Q: What does MS1 give for the Au$_4$TiMg (110) surface (P4/mmm, tetragonal) (4.8 Å thick film)?
A: The N(E) within ~0.2 eV of E$_F$ is 0.841 states/eV per atom.

Q: What does HSE give for ScTiRh (P4/nmm)?
A: The N(E) within ~0.4 eV of E$_F$ is 0.509 states/eV per atom.

Q: What does r²SCAN give for the TaHf$_2$C$_2$N (11-20) surface (P3m1, trigonal) (4.8 Å thick film)?
A: The vacuum work function is 3.7 eV.

Task: estimate the GGA-PBEsol result for BiCuBa (P-6m2, hexagonal).
Answer: elastic stiffness constant C$_{13}$ 19.60 GPa, elastic stiffness constant C$_{33}$ 68.65 GPa, elastic stiffness constant C$_{44}$ 23.26 GPa, ν$_H$ 0.255, isotropic aggregate V$_P$ 3.214 km s⁻¹ and transverse wave speed c$_T$ in a polycrystalline solid 1.844 km s⁻¹

Task: estimate the DFT-LDA result for Ru4Rh3Ni (P-6m2).
Answer: N(E) within ~0.4 eV of E$_F$ 1.179 states/eV per atom

Q: What does PET-OMat-S (machine-learned potential) give for the AuLaSi (11-20) surface (P-6m2, hexagonal) (10.8 Å thick film)?
A: The surface energy is 1.1 J/m^2.

Task: estimate the HSE result for a neutral S vacancy defect (VS) in HfCu$_2$SSe$_2$ (P-1, triclinic) (calculated in a cell of 24 atoms).
Answer: calculated maximum gap around the Fermi energy 1.045 eV and calculated energy of the lowest unoccupied state relative to the highest occupied state 1.045 eV

Task: estimate the r²SCAN result for P substituting for O (next to 3 Ca and 3 Mg) in Ca2MgO3 (P-3m1) (1 in 12).
Answer: cell spin magnetic moment 1 μ_B and largest on-site spin moment 0.434 μ_B

Q: What does r²SCAN give for Cs2PdTe2 (C2/m)?
A: The length of lattice vector a is 12.03 Å, the length of lattice vector b is 8.437 Å, the lattice parameter c is 4.095 Å, the density ρ is 5.327 g/cc, the average nearest-neighbor distance is 3.147 Å and the Pd–neighbour distance averaged over the 4 closest atoms is 2.677 Å.

Q: What does PBEsol+D3(BJ) give for U3As4 (I-43d)?
A: The N(E) within ~0.4 eV of E$_F$ is 2.110 states/eV per atom, the spin polarization P close to the Fermi level is 74.66 % and the largest on-site spin moment is 1.714 μ_B.
As measured, it has an ordered moment of 1.71 μB (Th3P4 type, for U).

Task: estimate the GGA-PBEsol result for a slab cut parallel to the (10-11) plane of Ga$_2$Fe$_3$ (thickness ~8 Å, Ru replacing the outermost Fe atoms).
Answer: average nearest-neighbor distance 2.439 Å, distance between the outermost atomic planes 7.697 Å and nearest-neighbour distance from a substitution site to the rest of the slab 2.445 Å

Task: estimate the r²SCAN result for a neutral Se vacancy defect (VSe) (site 3 of 5) in Sn$_2$Hf$_3$S$_5$Se$_5$ (P3m1, trigonal) (calculated in a cell of 45 atoms) (remark: doubtful: the moment doesn't fit the electron count, so bands are partly filled on this k-mesh).
Answer: cell spin magnetic moment 1.823 μ_B and largest on-site spin moment 0.266 μ_B

Task: estimate the r2SCAN+SOC result for a neutral Nb vacancy defect (VNb) in a sheet of AgNbTaS$_4$ (calculated in a cell of 28 atoms).
Answer: N(E) within ~0.4 eV of E$_F$ 0.435 states/eV per atom

Task: estimate the HSE result for Ta substituting for vanadium (Ta$_{\mathrm{V}}$) in MoV$_4$Zr (F-43m, cubic) (1 out of 16).
Answer: N(E) within ~0.4 eV of E$_F$ 0.894 states/eV per atom

Task: estimate the PET-OMat-S (machine-learned potential) result for In$_2$ZnSeS$_3$ (Cm, monoclinic).
Answer: B$_0$ 38 GPa

Q: What does N12 give for the InSb$_3$Se$_6$ (010) surface (P2$_1$/m, monoclinic) (6.1 Å thick film) (remark: doubtful: it includes the strain energy of another functional's geometry)?
A: The surface energy is 0.3 J/m^2.